Computed values

At the r2SCAN level, TiZnAl6 (space group P4/mmm) shows a formation energy from the elements of -0.15 eV/atom.
According to r2SCAN, Au3Si4P4H (space group Cmc21) has a formation energy from the elements of -0.19 eV/atom.
At the r²SCAN+rVV10 level, K3C4S (space group P3m1) shows a formation energy from the elements of -0.46 eV/atom.
At the r2SCAN level, CaMg8Ag4 (space group I4/mmm) shows a formation energy from the elements of -0.17 eV/atom.
At the HSE06 level, Mg6SeS5 (space group C2/m) shows a formation energy from the elements of -1.55 eV/atom.
According to r²SCAN+rVV10, TeSe2 (space group C2) has a formation energy from the elements of -0.01 eV/atom.
At the r2SCAN level, Sc5GeS4 (space group I4/m) shows a formation energy from the elements of -1.91 eV/atom.
At the r2SCAN level, Ti3AgN (space group Pm-3m) shows a formation energy from the elements of -0.87 eV/atom.
According to HSE06, tungsten dioxide (space group Pbcn) has a formation energy from the elements of -1.85 eV/atom. In the lab, WO2 (P21/c) shows a formation enthalpy of -570 kJ/mol (298 K).
At the r2SCAN level, Be2TeSe (space group P-4m2) shows a formation energy from the elements of -0.66 eV/atom.
At the HSE06 level, Sc5Pt2Au3PbSn2Bi2 (space group Imm2) shows a formation energy from the elements of -0.91 eV/atom.
According to r2SCAN, Ba2ZnP2 (space group Ibam) has a formation energy from the elements of -1.11 eV/atom.